Computed values

compound; symmetry; system; method; remark; result
Hf₈FeCoZn₂; I4/mmm; -; GAM; doubtful: the cells may be in different spin or electronic states, so their differences needn't come from the stated change; mixing enthalpy with respect to P4/mmm Hf₄FeZn and P4/mmm Hf₄CoZn -6.532 meV/atom
TaRuCoZn; F-43m; -; DFT-PBEsol; -; computed bandgap 0.00 eV
MgZrSb2; P-3m1; (10-10) surface, 10.6 Å film; MS-B86bl; doubtful: it includes the strain energy of another functional's geometry; surface energy σ 0.76 J/m²
Hf₃ZrTi₂N₆; P1; neutral N vacancy (V_N) (next to 2 Hf, 2 Ti and 2 Zr), 36-atom cell, from the pure elements; DFT (r2SCAN); -; defect formation energy 3.44 eV
In₂AlN₂As(100) slab; Imm2; 9.2 Å film; DFT (r2SCAN); -; electron affinity χ 4.51 eV
NbTeI₃; P2/c; 2D sheet, 2 layers; rev-vdW-DF2; -; harmonic mean of the directional hole effective masses 1.000 m_0
TaPdCu₄; F4̄3m; neutral Pd antisite on the Ta site (Pd_Ta), 24-atom cell, from the pure elements; optB88-vdW; doubtful: it includes the strain energy of another functional's geometry; defect formation energy -0.01 eV
wolframite-type GaTaO₄; P2/c; Pd substitutional on Ta (Pd_Ta), 1 in 4; DFT-PBEsol; -; substitution energy E_sub 10.14 eV